DFT results

compound; symmetry; system; method; calculated min. direct gap [eV]; expt.
BaBiO2Br; I4mm; -; PBEsol; 2.259; -
Li6PBi; P-6m2; +0.75% biaxial strain in the (0001) plane; GW (G0W0 from PBE); 1.782; -
Pb3Ti2SnO9; P4mm; -; HSE06; 3.382; -
anatase (TiO2); -; biaxial ε∥ = +3%, (100) plane; LDA+U; 2.924; unstrained TiO2 (anatase, I41/amd): smallest direct gap = 3.5 eV